monoclinic Na3Li3Lu4O9 (space group #8); HSE06; calculated band gap 4.71 eV